Computed values

Crystal & System & Method & Remark & C_Q(¹¹⁵In) [MHz] & Electric field gradient asymmetry parameter \\
\hline
amorphous InGaZnO4 of low density (5.24 g/cm³) & In atom (with a share of the trapped electrons; neighbours O at 2.12, 2.12, 2.16 and 2.50 Å; nearest metal Zn at 2.69 Å; 1.7 Å from the defect) at an O vacancy holding one H (charge -1; as H on metal; the missing O was bonded to 2 In and 2 Zn; nearest metals In at 1.7 Å, Zn at 1.8 Å, In at 2.1 Å, Zn at 2.3 Å and Ga at 3.4 Å) & HSE06 on r2SCAN geometries & such values missed their lab check, which had only other elements; a learned potential made the glass; it may ionize in a larger cell; metals trap two of the electrons, and in HSE06 such forms are almost never as stable as charge +1 & -334 & 0.53 \\